DFT results

With HSE06, we obtain for the N_O–Si_Hf center in baddeleyite-type HfO₂ (most stable geometry for each charge state) (remark: its two charges lie on unlike sites or axes; not checked against measurements) a (-/2+) CTL above the VBM of 2.18 eV, a pressure coefficient of the (+2/-1) charge transition level with respect to the valence band edge of 0 meV/GPa and a pressure coefficient of E_C − ε(+2/-1) of 0 meV/GPa.
Calculations on interstitial B in YAl3N4 [Cm] (an ordered alloy) with r2SCAN with HSE06 band edges (remark: a lower state may be missing; the guest may have taken a host atom's site; an unsure finite-size correction; the host's gap may be too narrow) yield a (+/3+) CTL above the VBM of 2.49 eV and a (+/3+) CTL below the CBM of 1.22 eV.
With HSE06, we obtain for Nb_C in cubic diamond (C) (remark: less sure for a partly filled d or f shell; the host's gap may be too narrow) a (0/+) CTL above the VBM of 2.47 eV and a (0/+) CTL below the CBM of 2.83 eV.
With HSE06, we obtain for substitutional defect Si_Mo in an unsupported MoSi₂N₄ sheet one monolayer thick (remark: such values missed their lab check) a (0/+) CTL above the VBM of 0.13 eV, a (0/+) CTL below the CBM of 2.15 eV, a (+1/0) transition level referenced to vacuum of -5.66 eV, a (-/0) CTL above the VBM of 1.02 eV, a (-/0) CTL below the CBM of 1.26 eV and a (0/-1) transition level referenced to vacuum of -4.77 eV.